DFT results

Q: What does transition-state theory on rev-vdW-DF2//r2SCAN+rVV10 give for the reaction O-[C4H12NSi]* + MoCp2H2 → O-MoH(C5H5)2* + [C4H12NSi]H (MoCp2H2 = bis(cyclopentadienyl)dihydridomolybdenum) at a full inhibitor layer of bis(dimethylamino)dimethylsilane (bound by SiMe2(NMe2)2 + H* → SiC4H12N* + C2H7N; 2.1 per nm²), less one molecule per cell, on amorphous SiO₂ with 4.1 OH per 100 Å² of surface (in-plane cell area 1.45 nm², pressure of the gas 10 Pa) (remark: not checked against measurements; an unconfirmed saddle; one patch of a glass that a learned potential made; the reference layer relaxed to a lower form; the slab has a lower form; with estimated vibrations)?
A: The base-10 logarithm of the unimolecular rate constant from the adsorbed state in s⁻¹ at 250 °C is -14.3.